HSE03+SOC run on tetragonal LuNi2Si2 (space group I4/mmm, no. 139) finished: DOS within ~0.2 eV of EF = 0.435 states/eV per atom